formula & symmetry & system & method & result \\
\hline
ordered Zn₀.₂Hg₀.₈S₀.₄Se₀.₆ & F222, No. 22 & - & hybrid DFT (HSE06) & calculated band gap E_g 0.28 eV \\
LaCu2InO4 & P-3m1 & neutral Cu-on-La antisite, 32-atom cell & MVS & total spin moment m_s of the cell 2 μ_B; max. atomic spin moment m_s 0.797 μ_B \\
Au₃Mn₂Pd & Cmmm, No. 65 & neutral Au vacancy (next to 4 Au, 6 Mn and 2 Pd), supercell of 36 atoms & DFT (r2SCAN) & average outward displacement of the defect's nearest neighbors -0.050 Å; largest displacement magnitude among host-lattice atoms 0.115 Å \\
B₂S₅Sr₂ & P1, No. 1 & substitutional K impurity at the Sr site (8-fold site), 1 out of 8 & DFT (r2SCAN) & total spin moment m_s of the cell 1 μ_B; max. atomic spin moment m_s 0.215 μ_B \\
Ti3Nb2Ru5 & P2/m & (110) surface, 11.2 Å film & DFT (PBEsol) & vacuum work function 3.86 eV \\
Ag₂CuS₈Ti₃ & R-3m, No. 166 & - & DFT (PBEsol) & c33 136.7 GPa; c44 7.05 GPa; maximum phonon frequency at Γ (simulation cell) 387.3 1/cm; ΔE_mix vs. R-3m Ti₃Cu₃S₈ and R-3m Ti₃Ag₃S₈ 14.07 meV atom⁻¹; ν_H 0.417; longitudinal wave speed c_L in a polycrystal 5.061 km/s \\
AsGeSc₄Te₂ & P2/m, No. 10 & neutral Sc vacancy (next to 2 As, 1 Ge and 3 Te), supercell of 32 atoms & DFT (r2SCAN) & average outward displacement of the defect's nearest neighbors 0.015 Å; largest displacement magnitude among host-lattice atoms 0.061 Å \\
MoPd12Sn3 & P4/mmm & Sb substituting for Sn (site 1 of 2), 1 in 6 & r²SCAN+rVV10 & substitutional energy 0.65 eV \\
FeZn₂ & Cmcm, No. 63 & - & PBEsol+DMFT & largest long-lived d-shell local moment in the paramagnetic state 1.681 μ_B; largest unscreened (instantaneous) d-shell local moment 2.226 μ_B; quasiparticle mass enhancement 1/Z 3.882 \\
PdSbTi₆ & Pm-3, No. 200 & - & PET-MAD-S 1.6 (machine-learned potential) & Voigt–Reuss–Hill shear modulus 52.47 GPa; VRH Young's modulus 136.7 GPa; c11 201.6 GPa; c12 72.04 GPa; c44 45.56 GPa; ν_H 0.302 \\
B₃Ca₄O₁₀Pr & Cm, No. 8 & neutral B vacancy (site 1 of 2), supercell of 36 atoms & DFT (PBEsol) & total spin moment m_s of the cell 3 μ_B; max. atomic spin moment m_s 1.496 μ_B \\
CaF₆Mn & Fm-3m, No. 225 & - & PBEsol+DMFT & largest long-lived d-shell local moment in the paramagnetic state 2.943 μ_B; largest unscreened (instantaneous) d-shell local moment 3.094 μ_B \\
In6AlSb7 & I-4m2 & neutral In vacancy (site 2 of 3), 28-atom cell & N12 & calculated HOMO-LUMO energy gap ΔE_HL 0.000 eV \\
Hf2VPt & P4/mmm & (110) surface, 9.2 Å film & DFT (r2SCAN) & ⟨d_NN⟩ 2.769 Å; vertical distance between the film's topmost and bottommost nuclei 7.056 Å; minimum interatomic distance 2.746 Å \\
AgAsO₄Zn & I-4, No. 82 & (100) surface plane, d_slab = 12.4 Å & hybrid DFT (HSE06) & calculated E_g (direct) 2.801 eV \\
BaCaNi2Si2 & P4mm & K substituting for Ba, 1 in 4 & DFT (r2SCAN) & substitutional energy 1.17 eV \\
A-type O₃Y₂ & P-3m1, No. 164 & substitutional Ta impurity at the Y site, 1 out of 18 & DFT (r2SCAN) & total spin moment m_s of the cell 2 μ_B \\
F₆KRb₂Rh & Fm-3m, No. 225 & (110) surface plane, d_slab = 12.6 Å & HISS & CBM depth below vacuum 1.40 eV \\
NiTaV₂ & Ama2, No. 40 & - & optB88-vdW & density of states N(E) averaged over approximately E_F ± 0.4 eV 1.280 states/eV per atom \\
Ga8TeSe3S4 & Cm & - & HSE06+D3(BJ) & ΔE_f -0.70 eV atom⁻¹ \\
CaPtSi & Pnma & - & rev-vdW-DF2 & volume 18.8 Å³/atom \\
SrNi2Ga2 & P4/nmm & (100) surface, 6.3 Å film & DFT (r2SCAN) & E_surf 1.05 J/m² \\
Ru4FeGa5 & P4/mmm & (110) surface, 6.3 Å film & HSEsol & density of states N(E) averaged over approximately E_F ± 0.2 eV 0.369 states/eV per atom; spin polarisation near the Fermi level -27.03 %; max. atomic spin moment m_s 3.146 μ_B \\
ordered Sn₀.₁₂₅Si₀.₃₇₅Ge₀.₅ & Fmm2, No. 42 & neutral Sn antisite on the Ge site (site 4 of 4), supercell of 32 atoms & DFT (r2SCAN) & average outward displacement of the defect's nearest neighbors 0.131 Å; largest displacement magnitude among host-lattice atoms 0.145 Å \\